{"compound": "K2Na3Ag3Se4", "space_group": "Cm", "system": "+2% biaxial strain in the (001) plane", "method": "HSE06@PBE", "theoretical bandgap [eV]": 1.8}